According to r2SCAN+D3(BJ)+SOC, a (101) slab of Ag4Sn (space group I4/m) (film thickness 7.1 Å) (remark: doubtful: it includes the strain energy of another functional's geometry) has a surface energy of 1.19 J/m².